Calculated properties

- Ca3Y2Hf7Al2Te5 (I4/mmm): DFT-PBEsol shear modulus 38 GPa, Young's modulus 97 GPa
- Cd2V2O7 (cadmium pyrovanadate) (Fd-3m): r2SCAN+U shear modulus 98 GPa, Young's modulus 253 GPa
- LiGaO2 (lithium gallium oxide) (P-3m1): r2SCAN+rVV10 shear modulus 33 GPa, Young's modulus 92 GPa
- ZrTi2O6 (Cmc2_1): DFT (r2SCAN) shear modulus 41 GPa, Young's modulus 112 GPa
- Sc4Bi3Te (Cmmm): r2SCAN+rVV10 shear modulus 40 GPa, Young's modulus 99 GPa
- CsScS2 (C2/c): DFT (r2SCAN) shear modulus 11 GPa, Young's modulus 28 GPa
- M-yttrium niobate: DFT (LDA) shear modulus 75 GPa, Young's modulus 196 GPa
- Hf7Al3B20 (P6/mmm): DFT (r2SCAN) shear modulus 165 GPa, Young's modulus 400 GPa
- MoB4 (molybdenum tetraboride) (P6_3/mmc): DFT (r2SCAN) shear modulus 225 GPa, Young's modulus 537 GPa
- CsCr6Te8 (P-3): DFT-PBEsol shear modulus 25 GPa, Young's modulus 63 GPa
- Nb31VGe15B (Cm): DFT (r2SCAN) shear modulus 101 GPa, Young's modulus 258 GPa
- Li2Si4O9 (lithium tetrasilicate) (Ccc2): DFT (r2SCAN) shear modulus 43 GPa, Young's modulus 105 GPa